DFT results

We ran DFT-r2SCAN on ScIrZn (P-62m) and found that its resistivity times mean free path along worst axis is 19.7 ×10⁻¹⁶ Ω m².

When Ga2Al5 (C2/c) is calculated with DFT-r2SCAN, the resistivity times mean free path along worst axis is 7.38 ×10⁻¹⁶ Ω m².

When PtZnSi (Pnma) is calculated with DFT-r2SCAN, the resistivity times mean free path along worst axis is 22.8 ×10⁻¹⁶ Ω m².

We ran DFT-r2SCAN on Sn2Sc2Y2O (I4/mmm) and found that its resistivity times mean free path along worst axis is 35.1 ×10⁻¹⁶ Ω m² and its spin polarisation of current is 41 %.

When Pt8Ni2Fe (C2/m) is calculated with DFT-r2SCAN, the resistivity times mean free path along worst axis is 16.4 ×10⁻¹⁶ Ω m² and the spin polarisation of current is 22 %.

When Ga2Ni2Y (I4/mmm) is calculated with DFT-r2SCAN, the resistivity times mean free path along worst axis is 12.9 ×10⁻¹⁶ Ω m².

When Ga4Au5Ba2 (Fmmm) is calculated with DFT-r2SCAN, the resistivity times mean free path along worst axis is 24.5 ×10⁻¹⁶ Ω m².

We ran DFT-r2SCAN on Rh4Ti2ZrAs4 (Pm) and found that its resistivity times mean free path along worst axis is 47.8 ×10⁻¹⁶ Ω m².

When Ti3Mn3S8 (R-3m) is calculated with DFT-r2SCAN, the resistivity times mean free path along worst axis is 525 ×10⁻¹⁶ Ω m² and the spin polarisation of current is -100 %.

When Y8SnAs3Te4 (R-3m) is calculated with r2SCAN+rVV10, the resistivity times mean free path along worst axis is 31.7 ×10⁻¹⁶ Ω m².

We ran DFT-r2SCAN on La2Rh4InGa3 (P-4m2) and found that its resistivity times mean free path along worst axis is 32.7 ×10⁻¹⁶ Ω m².

When CoPt4 (I4/mmm) is calculated with DFT-r2SCAN, the resistivity times mean free path along worst axis is 9.87 ×10⁻¹⁶ Ω m² and the spin polarisation of current is 11 %.

We ran DFT-r2SCAN on Cr2Mn4Zn3N3 (C2/c) and found that its resistivity times mean free path along worst axis is 73.6 ×10⁻¹⁶ Ω m².

We ran DFT-r2SCAN on Ga3RuCo2Zr3 (P-62m) and found that its resistivity times mean free path along worst axis is 27.8 ×10⁻¹⁶ Ω m².

When NiPt5Ga2 (Pbam) is calculated with DFT-r2SCAN, the resistivity times mean free path along worst axis is 23.8 ×10⁻¹⁶ Ω m² and the spin polarisation of current is -2 %.

We ran DFT-r2SCAN on Ga2Pd2MgLa (P-3m1) and found that its resistivity times mean free path along worst axis is 18.5 ×10⁻¹⁶ Ω m².

We ran DFT-r2SCAN on Ga6IrCa (P4/mmm) and found that its resistivity times mean free path along worst axis is 19.7 ×10⁻¹⁶ Ω m².

When PdNi3Si4 (P21/m) is calculated with DFT-r2SCAN, the resistivity times mean free path along worst axis is 18.2 ×10⁻¹⁶ Ω m².

When Co3Nb2Ge (P63/mmc) is calculated with DFT-r2SCAN, the resistivity times mean free path along worst axis is 24.3 ×10⁻¹⁶ Ω m² and the spin polarisation of current is 14 %.

When In3Pt2Sr3 (C2/m) is calculated with DFT-r2SCAN, the resistivity times mean free path along worst axis is 30.5 ×10⁻¹⁶ Ω m².

We ran DFT-r2SCAN on Al9Rh2Ca (I41/amd) and found that its resistivity times mean free path along worst axis is 37.5 ×10⁻¹⁶ Ω m².

We ran DFT-r2SCAN on Zr6RuN4 (Cmcm) and found that its resistivity times mean free path along worst axis is 30.7 ×10⁻¹⁶ Ω m².

When Pd2BaGe2 (P4/nmm) is calculated with DFT-r2SCAN, the resistivity times mean free path along worst axis is 50.8 ×10⁻¹⁶ Ω m².

We ran DFT-r2SCAN on Sc4PSe3 (I4/mmm) and found that its resistivity times mean free path along worst axis is 48.7 ×10⁻¹⁶ Ω m².